DFT results

Within r2SCAN+U, Cr2TeO6 (P42/mnm) is found to have a theoretical direct band gap of 2.15 eV. BaO₆Ta₂ (P-31m) (gap: HSE06, wavelength: 589, thickness: 500) was studied in r2SCAN, where its theoretical EP at the smallest direct gap equals 0.00 eV. Ga₂ThZn (Cmcm) was studied in r2SCAN, where its net magnetization equals 0.00 μB per atom. AgIO3 (P212121) was studied in HSE06, where its theoretical band gap Eg equals 4.12 eV. Experimentally, AgIO3 (Pca21) has a band gap of 3.4 eV (approximate value).